With transition-state theory on r²SCAN+rVV10, we obtain for (cyclopentadienyl)tris(dimethylamido)hafnium adsorbed on a full inhibitor layer of acetic acid (bound by AcOH + OH* → C2H3O2* + H2O; 3.4 per nm²), less one molecule per cell, on OH-terminated amorphous SiO2 (4.1 OH nm⁻²) (in-plane cell area 1.45 nm²) (remark: not checked against measurements; one patch of a glass that a learned potential made; the slab has a lower form; with estimated vibrations) an activation energy of non-dissociative desorption at 250 °C (Arrhenius) of 0.81 eV, a log10(A_des / s⁻¹) for molecular desorption at 250 °C of 19.1, a log10[k_des,mol (s⁻¹)] at 150 °C of 9.4, a log10[k_des,mol (s⁻¹)] at 250 °C of 11.3 and a log10[k_des,mol (s⁻¹)] at 350 °C of 12.5.